First-principles data

We ran r2SCAN+D4 on AuCl3 (P21/c) and found that its computed minimum direct band gap is 1.52 eV.